Formula & Case & Theory & Remark & Result \\
\hline
bare, unpassivated (0001) surface of the α polymorph of Al2O3 & I atom (in I3Ti; bonded to Ti, and to Al of the surface; one of 3 alike) of reacted TiI4 (split into I3Ti (on Al and O) and I (on Al)), surface coverage 0.73 nm⁻² & r2SCAN ΔSCF on r2SCAN+rVV10 geometries & its lab check passed, but had no case like this; other products may be lower; less sure, as electrons probably drifted into a level that the hole pulls down & I 3d5/2 core-level binding energy (CLBE, from the surface's pre-adsorption vacuum level, aligned to one measured peak) 625.34 eV \\
bare amorphous InGaZnO4 & I atom (bonded to Si, and to Ga of the surface) of intact adsorbed SiH2I2, coverage 0.86 per nm² & HSE06 ΔSCF on r2SCAN+rVV10 geometries & its lab check passed, but had no case like this; one small patch, and a learned potential made the glass; at best metastable, as a reacted form is lower & I 3d5/2 core-level binding energy (CLBE, from the surface's pre-adsorption vacuum level, aligned to one measured peak) 625.55 eV \\
Ir(111), with a quarter layer of O in fcc hollows (2×2) & I atom (bonded to 3 Ir of the surface) of reacted SiH2I2 (split into HISi (on Ir and O), OH (with O from the slab, with no bond to the surface) and I (on Ir)), coverage 0.98 per nm² & PBEsol ΔSCF on r2SCAN+rVV10 geometries & its lab check passed, but had no case like this; other products may be lower & I 3d5/2 core-electron binding energy (CEBE) from E_F on a scale anchored to one measured line 619.49 eV \\
bare RuAl(110) & I atom (bonded to 2 Ru of the surface) of reacted SiH2I2 (split into SiH (on Ru), H (on Ru), I (on Ru) and I (on Al and Ru)), coverage 1.00 per nm² & RPBE ΔSCF on r2SCAN+rVV10 geometries & its lab check passed, but had no case like this; other products may be lower & I 3d5/2 core-electron binding energy (CEBE) from E_F on a scale anchored to one measured line 619.67 eV \\
fluorinated m-HfO2(-111) at a coverage of 18.3 F atoms nm⁻² & I atom (in HfI3; bonded to Hf; one of 3 alike) of reacted HfI4 (split into HfI3 (on F) and I (on Hf)), surface coverage 0.76 nm⁻² & HSE06 ΔSCF on r2SCAN+rVV10 geometries & its lab check passed, but had no case like this; the surface is metastable, as it has a lower form; other products may be lower & I 3d5/2 core-level binding energy (CLBE, from the surface's pre-adsorption vacuum level, aligned to one measured peak) 625.14 eV \\
gaseous indium triiodide (InI3) & I atom (bonded to In; one of 3 alike), molecule in vacuo & r2SCAN ΔSCF on r2SCAN+rVV10 geometries & its lab check passed, but lacked some of these elements & E_B(I 3d5/2) (E_vac = 0, calibrated to one experimental line) 626.33 eV; E_B(I 3d5/2) − E_B(I 3d5/2, I bonded to H in HI gas) -1.23 eV; initial-state contribution to the I 3d5/2 core-level shift relative to I bonded to H in gas-phase HI 0.03 eV; final-state contribution to the I 3d5/2 core-level shift relative to I bonded to H in gas-phase HI -1.26 eV \\
α-cristobalite SiO2(101) with 4.9 single silanols per nm² & I atom (in HHfI2S; bonded to Hf; one of 2 alike) of the adsorbed product of the step O-HfI3* + H2S → O-HfI2(SH)* + HI (earlier: HfI4 binds at O-H and loses I as HI), coverage 0.61 per nm² & PBEsol ΔSCF on r2SCAN+rVV10 geometries & its lab check passed, but had no case like this; the product may have lower forms & I 3d5/2 core-level binding energy (CLBE, from the surface's pre-adsorption vacuum level, aligned to one measured peak) 625.26 eV \\
a-Si3N4 surface at coverages of 4.3 nm⁻² for NH2 and 4.3 nm⁻² for NH & I atom (bonded to Si of the surface; accepting an H bond from N) of reacted HfI4 (split into HfI3 (on N) and I (on Si)), surface coverage 0.86 nm⁻² & HSE06 ΔSCF on r2SCAN+rVV10 geometries & its lab check passed, but had no case like this; one small patch, and a learned potential made the glass; the surface is metastable, as it has a lower form; other products may be lower & I 3d5/2 core-level binding energy (CLBE, from the surface's pre-adsorption vacuum level, aligned to one measured peak) 623.62 eV \\
clean (110) surface of NiAl & I atom (bonded to 2 Ni and Al of the surface) of reacted HI (split into I (on Al and Ni) and H (on Ni)), surface coverage 1.08 nm⁻² & RPBE ΔSCF on r2SCAN+rVV10 geometries & its lab check passed, but had no case like this; other products may be lower & I 3d5/2 core-electron binding energy (CEBE) from E_F on a scale anchored to one measured line 619.90 eV \\
Mo(110), with half a layer of O in threefold hollows (2×1) & I atom (bonded to Si) of intact adsorbed SiH2I2, coverage 0.89 per nm² & PBEsol ΔSCF on r2SCAN+rVV10 geometries & its lab check passed, but had no case like this; at best metastable, as a reacted form is lower & I 3d5/2 core-electron binding energy (CEBE) from E_F on a scale anchored to one measured line 620.43 eV \\
adsorbate-free Cu (111) facet & I atom (bonded to 3 Cu of the surface; one of 4 alike) of reacted SnI4 (split into I2Sn (on Cu) and 2 × I (on Cu)), surface coverage 1.14 nm⁻² & PBEsol ΔSCF on r2SCAN+rVV10 geometries & its lab check passed, but had no case like this; other products may be lower & I 3d5/2 core-electron binding energy (CEBE) from E_F on a scale anchored to one measured line 619.49 eV \\
adsorbate-free W (110) facet & I atom (bonded to 3 W of the surface) of reacted EtI (split into C2H5 (on W) and I (on W)), surface coverage 0.88 nm⁻² & r2SCAN ΔSCF on r2SCAN+rVV10 geometries & its lab check passed, but had no case like this; other products may be lower & I 3d5/2 core-electron binding energy (CEBE) from E_F on a scale anchored to one measured line 620.22 eV \\
pristine p(2×2)-reconstructed Si(100) with buckled dimers & I atom (bonded to Si, and to Si of the surface) of intact adsorbed SiI4, surface coverage 0.85 nm⁻² & r2SCAN ΔSCF on r2SCAN+rVV10 geometries & its lab check passed, but had no case like this; at best metastable, as a reacted form is lower & I 3d5/2 core-level binding energy (CLBE, from the surface's pre-adsorption vacuum level, aligned to one measured peak) 625.69 eV \\